double perovskite Cs2NaScBr6 in Fm-3m / DFT-r2SCAN (remark: without LO-TO splitting) / maximum zone-center phonon frequency (no LO-TO splitting) 241 cm^-1